DFT results

DFT-PBEsol predicts that random vacancies on the Mo sublattice of cubic Mo3Si [Pm-3n] (concentration 8% on the molybdenum sublattice, 6.2 per 100 sites overall) has a shortest Si–Si distance of 3.99 Å, a minimum interatomic distance r_min for Si-Mo pairs of 2.54 Å and a shortest Mo–Mo distance of 2.34 Å.